Simulation summary

Compound & Space group & Method & Result \\
\hline
CsIn$_4$Br$_5$ & I4/mmm & HSEsol & net spin moment 0.0 μB per atom \\
CsLuSe$_2$ & R$\bar{3}$m & r2SCAN & E$_{form}$ -1.9 eV per atom \\
Mn$_5$O$_8$ & R$\bar{3}$m & PET-OMat, harmonic, on a structure that the potential relaxed and DFT didn't & wavenumber of the lowest-lying q = 0 optical phonon computed with an ML potential (negative for an unstable mode) 169 1/cm; highest Γ-point phonon frequency without LO-TO splitting (machine-learning potential) 603 1/cm; lowest vibrational wavenumber among modes that double the unit cell (machine-learned force field, negative when imaginary) 68 1/cm; largest imaginary phonon frequency from a machine-learning potential (given as negative, 0 if none) 0 1/cm; highest phonon frequency from a machine-learned interatomic potential 637 1/cm; MLIP-predicted mean phonon wavenumber 368 1/cm \\
Li2SCl6 & P42/mnm & r2SCAN+rVV10 & mean atomic volume 20 A^3/atom \\